Compound; System; Method; Remark; ¹¹⁵In C_Q [MHz]
a-InGaZnO4; "In atom (bonded to 6 O; 3.70 Å from the defect) at an O vacancy (charge +2; the missing O was bonded to 3 In and 1 Zn; nearest metals In at 2.1 Å, Zn at 2.2 Å, In at 2.4 Å, In at 2.9 Å and Ga at 3.0 Å)"; HSE06 on r²SCAN geometries; "such values missed their lab check, which had only other elements; a learned potential made the glass"; 188
amorphous In-Ga-Zn oxide (In:Ga:Zn = 1:3:2); In atom (bonded to 5 O at 2.04 to 2.61 Å), defect-free, quenched sample 1; HSE06 on r²SCAN geometries; "such values missed their lab check, which had only other elements; a learned potential made the glass"; 278
amorphous In-Ga-Zn-O (In:Ga:Zn = 2:1:1); "In atom (bonded to 6 O; 3.58 Å from the defect) at interstitial H (charge -1; as H on metal; nearest metals Zn at 1.5 Å, Ga at 2.1 Å, In at 2.6 Å, In at 3.2 Å and Ga at 3.5 Å)"; LAK on r²SCAN geometries; "such values missed their lab check, which had only other elements; a learned potential made the glass; usually not the lowest form at this charge; the sign means little, as η is near 1"; 206
amorphous In-Ga-O with In:Ga = 1:1; "In atom (bonded to 5 O; to 6 O without the defect; 3.95 Å from the defect) at interstitial H (charge -1; as a hydroxyl; nearest metals Ga at 2.4 Å, Ga at 2.4 Å, Ga at 2.6 Å, In at 2.9 Å and In at 3.1 Å)"; HSE06 on r²SCAN geometries; "such values missed their lab check, which had only other elements; a learned potential made the glass; it may ionize in a larger cell; metals trap two of the electrons, and in HSE06 such forms are almost never as stable as charge +1; includes a lasting rearrangement of the glass"; -322